Simulation summary

Na6VF8 (Fm-3m) was studied in r²SCAN+U shifted to the HSE06 gap, where its refractive index n (λ → ∞) equals 1.36, its electronic contribution to the dielectric constant equals 1.86, its index of refraction n for 589 nm light equals 1.37, its Abbe value equals 85, its lowest photon energy with direct absorption coefficient α_dir ≥ 1 μm⁻¹ equals 7.69 eV and its computed blueshift of the absorption onset from the bandgap equals 4.56 eV.

Sr2ScSbO6 (#14) was studied in r²SCAN shifted to the HSE06 gap, where its refractive index n (λ → ∞) equals 1.90, its electronic contribution to the dielectric constant equals 3.60, its index of refraction n for 589 nm light equals 1.93, its double refraction at long wavelengths equals 0.009, its birefringence (λ = 589 nm) equals 0.009 and its Abbe value equals 47.

Ta2Pt3Se8 (#55) was studied in r²SCAN shifted to the HSE06 gap, where its refractive index n (λ → ∞) equals 3.44, its electronic contribution to the dielectric constant equals 11.8, its index of refraction n for 589 nm light equals 3.61, its double refraction at long wavelengths equals 0.038, its birefringence (λ = 589 nm) equals 0.152 and its lowest photon energy with direct absorption coefficient α_dir ≥ 1 μm⁻¹ equals 1.38 eV.

BaSn2S3 (Pm) was studied in r²SCAN+rVV10 shifted to the HSE06 gap, where its refractive index n (λ → ∞) equals 3.04, its electronic contribution to the dielectric constant equals 9.23, its index of refraction n for 589 nm light equals 3.67, its double refraction at long wavelengths equals 0.287, its birefringence (λ = 589 nm) equals 0.957 and its lowest photon energy with direct absorption coefficient α_dir ≥ 1 μm⁻¹ equals 1.36 eV.

Pb2Te2O7 (#8) was studied in r²SCAN shifted to the HSE06 gap, where its refractive index n (λ → ∞) equals 2.10, its electronic contribution to the dielectric constant equals 4.40, its index of refraction n for 589 nm light equals 2.18, its double refraction at long wavelengths equals 0.066, its birefringence (λ = 589 nm) equals 0.079 and its Abbe value equals 18.

BaMgHF3 (Cmcm) was studied in r²SCAN shifted to the HSE06 gap, where its refractive index n (λ → ∞) equals 1.58, its electronic contribution to the dielectric constant equals 2.49, its index of refraction n for 589 nm light equals 1.59, its double refraction at long wavelengths equals 0.042, its birefringence (λ = 589 nm) equals 0.048 and its Abbe value equals 53.

KCu2AsBr6 (#148) was studied in r²SCAN+rVV10 shifted to the HSE06 gap, where its refractive index n (λ → ∞) equals 2.19, its electronic contribution to the dielectric constant equals 4.78, its index of refraction n for 589 nm light equals 2.38, its double refraction at long wavelengths equals 0.249, its birefringence (λ = 589 nm) equals 0.360 and its Abbe value equals 6.5.

Within r²SCAN+U shifted to the HSE06 gap, BaLa2NiO5 (#71) is found to have a refractive index n (λ → ∞) of 2.06, an electronic contribution to the dielectric constant of 4.25, an index of refraction n for 589 nm light of 2.11, a double refraction at long wavelengths of 0.050, a birefringence (λ = 589 nm) of 0.055 and an Abbe value of 31.

K2Zr(AsO4)2 (#147) was studied in r²SCAN shifted to the HSE06 gap, where its refractive index n (λ → ∞) equals 1.64, its electronic contribution to the dielectric constant equals 2.70, its index of refraction n for 589 nm light equals 1.66, its double refraction at long wavelengths equals 0.004, its birefringence (λ = 589 nm) equals 0.004 and its Abbe value equals 46.

Within r²SCAN shifted to the HSE06 gap, La3NbO4Se2F2 (#62) is found to have a refractive index n (λ → ∞) of 2.29, an electronic contribution to the dielectric constant of 5.24, an index of refraction n for 589 nm light of 2.39, a double refraction at long wavelengths of 0.061, a birefringence (λ = 589 nm) of 0.070 and a lowest photon energy with direct absorption coefficient α_dir ≥ 1 μm⁻¹ of 3.22 eV.

Ga2AlCrS6 (#15) was studied in r²SCAN shifted to the HSE06 gap, where its refractive index n (λ → ∞) equals 2.60, its electronic contribution to the dielectric constant equals 6.75, its index of refraction n for 589 nm light equals 2.80, its double refraction at long wavelengths equals 0.064, its birefringence (λ = 589 nm) equals 0.069 and its lowest photon energy with direct absorption coefficient α_dir ≥ 1 μm⁻¹ equals 2.55 eV.

UTiO5 (#15) was studied in r²SCAN shifted to the HSE06 gap+SOC, where its refractive index n (λ → ∞) equals 2.32, its electronic contribution to the dielectric constant equals 5.37, its index of refraction n for 589 nm light equals 2.44, its double refraction at long wavelengths equals 0.083, its birefringence (λ = 589 nm) equals 0.149 and its Abbe value equals 14.

Within r²SCAN+rVV10 shifted to the HSE06 gap, iodyl disulfate (S2I2O11) (#33) is found to have a refractive index n (λ → ∞) of 1.89, an electronic contribution to the dielectric constant of 3.59, an index of refraction n for 589 nm light of 1.94, a double refraction at long wavelengths of 0.091, a birefringence (λ = 589 nm) of 0.106 and an Abbe value of 25.

CaCe2S2F4 (#139) was studied in r²SCAN shifted to the HSE06 gap, where its refractive index n (λ → ∞) equals 2.05, its electronic contribution to the dielectric constant equals 4.20, its index of refraction n for 589 nm light equals 2.25, its double refraction at long wavelengths equals 0.219, its birefringence (λ = 589 nm) equals 0.600 and its lowest photon energy with direct absorption coefficient α_dir ≥ 1 μm⁻¹ equals 2.19 eV.

CeCl3F (#12) was studied in r²SCAN+rVV10 shifted to the HSE06 gap, where its refractive index n (λ → ∞) equals 2.20, its electronic contribution to the dielectric constant equals 4.85, its index of refraction n for 589 nm light equals 2.64, its double refraction at long wavelengths equals 0.226, its birefringence (λ = 589 nm) equals 0.400 and its lowest photon energy with direct absorption coefficient α_dir ≥ 1 μm⁻¹ equals 2.28 eV.

Within r²SCAN+rVV10 shifted to the HSE06 gap, C10H10FNO3S (#2) is found to have a refractive index n (λ → ∞) of 1.77, an electronic contribution to the dielectric constant of 3.14, an index of refraction n for 589 nm light of 1.85, a double refraction at long wavelengths of 0.370, a birefringence (λ = 589 nm) of 0.434 and a lowest photon energy with direct absorption coefficient α_dir ≥ 1 μm⁻¹ of 2.50 eV.